| compound | symmetry | case | method | remark | result |
|---|---|---|---|---|---|
| brownmillerite Ca₂FeAlO₅ | - | - | HSE06 | - | theoretical band gap 3.2 eV |
| Fe₂TcAl | Fm3̄m | - | r²SCAN | - | density 7.60 g/cm³; energy above competing phases 164 meV/atom; cohesive energy 4.90 eV/atom; states at Fermi level 0.57 per eV per atom |
| Ba₃AlS₄Cl | Pnma | - | r²SCAN | - | shear modulus 22 GPa; Young's modulus 55 GPa |
| LiMgAs | F4̄3m | - | derived from r2SCAN and from the RPA on the volume (on r2SCAN's orbitals) | - | shrinkage by the RPA -0.5 % |
| AlVO3 | R-3 | - | r2SCAN+DMFT on the frontier bands at 600 K | - | instantaneous local moment along one axis by DMFT on the frontier bands 1.99 μB |
| NiAlTeO₆ | P4₂nm | - | r2SCAN+U | - | density 5.75 g/cm³ |
| NaTlBi₂ | P4/mmm | - | r²SCAN | - | volume 30 Å³ per atom |
| SiSeS | P2₁/c | - | DD-RSH-CAM with spin-orbit coupling | - | theoretical excess of the least direct gap over the band gap by DD-RSH-CAM 0.09 eV |
| Dy₃Co₆Sn₅ | Immm | - | r2SCAN+DMFT at 600 K with a fixed double counting, paramagnetic | 4f levels left out; 4f moments left out | paramagnet's gap by DMFT 0.0 eV; instantaneous local moment by DMFT 1.512 μB |
| Ba₆Re₂ON₆ | R3̄ | - | r²SCAN | - | shear modulus 27 GPa; Young's modulus 71 GPa |
| Fe₁₀AlB₃ | Fm3̄m | - | r²SCAN | - | volume 11 Å³ per atom |
| Ho₄InSe₂ (130) surface | Cmcm | - | r2SCAN+rVV10 | - | work function 3.4 eV |
| Fe₂AuGaTe₄ | I4̄2m | - | HSE06 | - | theoretical least direct gap 1.73 eV |
| Sr₂SnO₄ (100) surface | P4₂/ncm | - | r²SCAN | - | surface energy 1.1 J/m² |
| Mg5Te4S | Immm | - | HSE06 | - | theoretical band gap 0.9 eV |
| MnFe4Ga | P3m1 | double counting: fixed, bands: pbesol, kelvin: 600 | PBEsol+DMFT at 600 K with a fixed double counting | - | magnetic ions' share of the states at the poorer edge of the gap by DMFT, taken as 0 if there is no gap or a wide band sets it 0.00 %; mean lasting moment of the Fe atoms by DMFT 1.44 μB |